Simulation summary

- wurtzite AlN (P63mc), C on N's site, charge 0, spin 1/2, about Cs symmetry, nucleus: C with 4 Al at 1.93 to 2.03 Å, part of the defect and with the most spin: r²SCAN on HSE06 geometries (remark: in a test radical the isotropic part was over 25% off the all-electron value) isotropic ¹³C hyperfine coupling constant 62.1 MHz, b(¹³C) (where A∥ = a + 2b) 55.3 MHz
- entrance complex for the HfF3 + SiH3F abstraction channel of the gas-phase HfF4 + SiH3 reaction, spin doublet: ωB97M-V//ωB97X-D3(BJ) (remark: not checked against measurements; strong spin-orbit coupling is left out) H − H(separated reactants) at 298 K -10.4 kJ mol⁻¹
- gas-phase reaction TaCl4(NHEt) → TaCl4 + NHEt: CCSD(T)//PBE0-D3(BJ) (remark: not checked against measurements) reaction enthalpy for bond cleavage at 298 K 341.2 kJ mol⁻¹
- amorphous InZnO_x (In/Zn = 1/2), In atom (bonded to 6 O; 3.66 Å from the defect) at an O vacancy (charge 0; the missing O was bonded to 2 In and 2 Zn; nearest metals Zn at 1.7 Å, In at 1.8 Å, In at 2.1 Å, Zn at 2.9 Å and Zn at 3.5 Å): r2SCAN meta-GGA (remark: not checked against measurements; a learned potential made the glass; it may ionize in a larger cell; with the core hole its sign may differ) initial-state chemical shift of the In 1s binding energy from its mean in the defect-free film -0.04 eV, ΔE_B(In 1s, initial state) with respect to the same site in the defect-free cell 0.01 eV
- dissociative electron capture by gaseous B(O)H to give BH⁻ and atomic oxygen: CCSD(T)//ωB97X-D3(BJ) (remark: not checked against measurements) thermodynamic threshold (T = 0 K) 9.34 eV
- amorphous Ga2O3, O atom (neighbours Ga at 1.88 Å (which has 4 O), Ga at 1.89 Å (4 O), Ga at 1.95 Å (5 O); 1.97 Å from the defect) at an O vacancy (charge +2; the missing O was bonded to 2 Ga; nearest metals Ga at 2.4 Å, Ga at 2.7 Å, Ga at 3.0 Å, Ga at 3.3 Å and Ga at 3.5 Å): r²SCAN ΔSCF (remark: not checked against measurements; a learned potential made the glass; without the cell's charged background, about 0.2 eV higher per unit of positive charge) XPS chemical shift ΔE_b of the O 1s level relative to its mean in the defect-free film 0.71 eV
- BN (boron nitride) (F-43m), V_{N}–V_{B} pair, charge +2, spin 1, about C3v symmetry, nucleus: B with 4 N at 1.53 to 1.58 Å, 1.53 Å from the atom with the most spin, mean of 3 alike: r²SCAN on HSE06 geometries Voronoi atomic spin population ρ -0.009 electrons
- a free-standing (11-20) film of 10 cation layers cut from wurtzite (P63mc) ZnO, with 1 × (O replaced by 2 F) on each face per 29 Å² cell: r²SCAN on r²SCAN+rVV10 geometries (remark: not checked against measurements) E_surf (mean of both faces, relative to the crystal and free HF and H2O at 0 K) 0.51 J/m^2, energy relative to the bulk wurtzite (P63mc) phase and free HF and H2O at 0 K 92.8 meV per cation, substitution energy per O replaced with 2 F, relative to the clean slab, with HF as reactant and H2O as by-product (negative if exothermic) -1.188 eV, absolute difference in E_vac between the top and bottom surfaces 0.02 eV
- α-Al2O3(0001)-supported Ni_2 cluster (bare support), most stable flat-lying geometry: r²SCAN+rVV10 (remark: the flat form isn't level) r_min(Ni-Ni) within the cluster 2.19 Å, shortest bond length to surface O 1.99 Å, net atomic charge summed over the cluster, Bader method -0.02 e, net Hirshfeld spin moment of the cluster 2.0 μB, adhesion energy relative to the free cluster frozen in its supported geometry (positive = bound) 3.35 eV
- amorphous GaZnO_x (Ga/Zn = 1/2), O atom (bonded to 1 Ga and 2 Zn; to 2 Ga and 2 Zn without the defect; 2.99 Å from the defect) at interstitial H (charge -1; as H on metal; nearest metals Zn at 1.6 Å, Zn at 1.6 Å, Zn at 2.6 Å, Zn at 2.8 Å and Zn at 3.5 Å): LAK on r²SCAN geometries (remark: such values missed their lab check; a learned potential made the glass; usually not the lowest form at this charge; includes a lasting rearrangement of the glass; the sign means little, as η is near 1) NQCC C_Q for ¹⁷O 1.89 MHz
- otherwise H-terminated Si(110), band of the scissor of SiH2 bonded to Cl and Si (one mode per cell) at the reacting site after the step SiH2Cl2(g) → SiH2Cl* + Cl* (at two bonded surface atoms (bare Si and bare Si)), in-plane cell area of 1.3 nm²: r²SCAN+rVV10 (remark: the product may have lower forms) ν̃_harm 920 1/cm, harmonic wavenumber with deuterium substituted for hydrogen 664 1/cm
- bare Ru(0001) surface, reaction [C2H5O]* + Ru(tmm)(CO)3 → [C2H5O]Ru(tmm)(CO)2* + CO (Ru(tmm)(CO)3 = tricarbonyl(trimethylenemethane)ruthenium) at a full inhibitor layer of ethanol (bound by EtOH → C2H5O* + ½ H2; 5.7 per nm²), less one molecule per cell,, 1.57 nm² supercell, gas pressure 10 Pa: transition-state theory on r²SCAN+rVV10 (remark: not checked against measurements; with estimated vibrations) Arrhenius activation energy for product desorption into the gas phase at 250 °C 0.66 eV, log10 A (s⁻¹) for desorption of the gaseous product at 250 °C 14.6, log10(k_des/s⁻¹) of the gaseous product at 250 °C 8.3
- single Bi atom on free-standing monolayer 1H-MoS2 with a single Mo vacancy, saddle-point geometry for through-sheet diffusion: r²SCAN+rVV10 vertical distance from the sheet midplane 1.51 Å, net atomic charge of Bi from Bader analysis 1.27 e, μ_Bi (Hirshfeld) 0.03 μB, total spin magnetic moment 1 μB, minimum Bi–S separation 2.53 Å, distortion energy of the sheet 2.41 eV
- the aqueous equilibrium [Mn(HO2)(H2O)5]⁺ + HO2⁻ ⇌ [Mn(HO2)2(H2O)4] + H2O, ligand, in any protonation state: peroxide: r²SCAN-D4/SMD//B3LYP-D4 with no outer waters (remark: the same calculation in ωB97M-V/SMD missed its lab check; the method's mean absolute error on like measurements is 8.8 log units) binding constant expressed as log10 K at 25 °C 8.2
- gas-phase dissociation IrCp(CO)(NMe3)⁻ (in loosely held pieces) → IrCp(CO)⁻ + NMe3: ωB97M-V//ωB97X-D3(BJ) (remark: not checked against measurements) 0 K dissociation energy 0.31 eV
- wz-AlN with a cation-site Sb concentration of 4.17%, zero stress, one Al46Sb2N48 special quasirandom structure (SQS), single-domain: r²SCAN+rVV10 piezoelectric tensor component e33 at fixed internal coordinates -0.49 C/m2, ionic contribution to the piezoelectric coefficient e33 1.56 C/m2, clamped-ion C33 442 GPa
- substrate-free ZrO2 film with a thickness of 8 cation layers, cut parallel to the (011) plane of the polar Pca21 crystal, polar axis along c, under +1.5% biaxial strain, 1 OH⁻ adsorbed on the positive surface and 1 H⁺ on the negative surface per 39 Å² cell: HSE06 on r²SCAN+rVV10 geometries (remark: not checked against measurements) E_surf (mean of both faces, relative to the equally strained crystal and free H2O at 0 K) 1.06 J/m^2, energy relative to the bulk monoclinic (P21/c) phase without strain and free H2O at 0 K 404.1 meV per cation, parent-crystal energy at the film's strain, referenced to the bulk monoclinic P21/c phase at zero strain 80.8 meV per cation
- the reaction CH3N* → CH2N* + H* on Al-terminated θ-CuAl2(001): RPBE//rev-vdW-DF2 (remark: not checked against measurements) reaction energy for separately adsorbed reactants and products 0.84 eV
- the gas-phase dissociation BClI2⁻ → BClI⁻ + I: ωB97M-V//ωB97X-D3(BJ) (remark: not checked against measurements) 0 K dissociation energy 2.61 eV
- (0001) face of beta-Si3N4 carrying 6.0 NH2 and 6.0 NH groups per square nanometer, etch step (*N)2(*NH)SiF + H2S(g) → (*N)2SiF(SH)···*NH2 (H2S adding across the Si-N back bond (to *NH)), simulation cell of 1.50 nm²: transition-state theory on r²SCAN+rVV10 (remark: this method missed its lab check on barriers) log10(r/s⁻¹) for barrier crossing per vacant site from the gas at 1 Torr and 25 °C -17.9, log10(r/s⁻¹) for barrier crossing per vacant site from the gas at 1 Torr and 250 °C -9.6, log10(r/s⁻¹) for barrier crossing per vacant site from the gas at 1 Torr and 600 °C -5.1, log10 k (k in s⁻¹, reaction from the adsorbed state, 25 °C) -12.8, log10 k (k in s⁻¹, reaction from the adsorbed state, 250 °C) -2.7, log10 k (k in s⁻¹, reaction from the adsorbed state, 600 °C) 2.6
- amorphous GaZnO_x (Ga/Zn = 5/1), Ga atom (bonded to 4 O; to 5 O without the defect; 2.55 Å from the defect) at interstitial H (charge -1; as H on metal; nearest metals Ga at 1.6 Å, Ga at 2.5 Å, Ga at 2.8 Å, Ga at 3.0 Å and Ga at 3.3 Å): r2SCAN meta-GGA (remark: such values missed their lab check; a learned potential made the glass; usually not the lowest form at this charge) ⁷¹Ga C_Q -27.7 MHz, EFG asymmetry parameter η 0.43
- amorphous mixed oxide of indium, gallium and zinc in the atomic proportions 5:1:6, O atom (bonded to 2 In and 2 Zn at 1.94 to 2.16 Å), quenched structure 2, no defects: LAK on r²SCAN geometries (remark: such values missed their lab check; a learned potential made the glass) NQCC C_Q for ¹⁷O -1.46 MHz
- antipolar Pbca-Hf0.5Zr0.5O2 with 6.25% of the host cations replaced by lead and 3.12% of the oxygen sites left vacant to compensate, zero stress, one Hf15Zr15Pb2O62 special quasirandom structure (SQS): r²SCAN+rVV10 ECN of O 3.3, mean bond length around O 2.137 Å
- free pair of neutral nitrogen and nickel atoms, lowest-energy state found, with respect to the isolated atoms: scalar-relativistic CCSD(T) (remark: not checked against measurements) V(r = 0.4 Å) 788.2 eV, V(r = 0.45 Å) 557.5 eV, V(r = 0.5 Å) 390.5 eV, V(r = 0.6 Å) 197.8 eV, V(r = 0.7 Å) 105.7 eV, V(r = 0.8 Å) 59.11 eV
- zinc blende GaN co-doped with 12.5% Mg and 12.5% Si on the cation sites, zero stress, one Ga36Mg6Si6N48 special quasirandom structure (SQS): r²SCAN+rVV10 unit-cell volume per cation site 22.30 Å^3
- gaseous VOCl2, name: dichlorooxovanadium: ωB97M-V without VV10//ωB97X-D3(BJ) (remark: not checked against measurements) isotropic static electronic polarizability 9.38 Å^3
- O (interstitial) at the TiSi2(001)∥TiN(111) coincidence interface (Strukturbericht C54 TiSi2, Ti-terminated TiN), 1.38 nm² per solute atom, 7:19 coincidence of surface unit cells, 4.2° in-plane rotation, strain in TiN of -3.1% and -3.6%, a-axis shortest and c-axis longest: RPBE (remark: the same calculation in r2SCAN missed its lab check; an idealized interface, with no sites tried inside the TiN; the host has moments that may be an artifact; the interface was relaxed in a higher electronic state; the conductor would break within itself first) Rice-Wang ΔW_sep per solute, solute retained on the cleaved TiSi2 surface (< 0 embrittling) -0.52 eV
- HCl adsorbed on bare Cu(110), coverage 0.93 per nm², intact: RPBE (remark: the same calculation in r2SCAN+rVV10 missed its lab check; at best metastable, as a reacted form is lower in r2SCAN+rVV10) E_ad (negative values indicate attraction to the surface) -0.04 eV
- gaseous SiH2IOCHO: ωB97X-D3(BJ) μ 1.90 D
- first transition state in the aqueous cleavage of the Si-O bond of Si(C(CH3)3)(OH)2-OSiH3 (a cluster model of a low-k film or a silane's monolayer) by F⁻, 3 further explicit waters, etchant at 1 mol/L, associative path; at this point: Si-F forms: B3LYP-D4/C-PCM Si–O_LG distance (LG: leaving group) 1.679 Å, imaginary frequency magnitude 158 1/cm, r(Si–F, forming) 2.269 Å, angle between the forming bond and the leaving-group bond 167 degrees
- gas-phase DEA reaction ZrH4 + e⁻ → ZrH3 + H⁻: PBE0-D3(BJ)//ωB97X-D3(BJ) (remark: not checked against measurements) thermodynamic threshold (T = 0 K) 2.35 eV
- gas-phase reaction Ru(dmpd)2 → Ru(dmpd) + dmpd, dmpd: 2,4-dimethylpentadienyl: a collision-limit estimate on PBE0-D3(BJ) with Lindemann falloff (remark: not checked against measurements) decadic logarithm of the maximum rate coefficient in s⁻¹ at 300 °C in 100 Pa of N2 -17.4